Calculated properties

1. freestanding (001)-oriented ZrO2 thin film 3 cation layers thick, cut from the ferroelectric orthorhombic Pca2_1 phase, c as the polar axis, unpassivated: one-shot HSE06 on r2SCAN+rVV10 orbitals and geometries (remark: not checked against measurements; it may have no barrier to the lower form; only metastable; the k-mesh can miss a band edge) IE (positive polar face) 5.77 eV, ionization energy of the negative polar surface 8.02 eV, electron affinity (positive polarization face) 2.00 eV, electron affinity of the negative polar surface 4.25 eV, calculated VBM–CBM gap (counting any surface states) 3.77 eV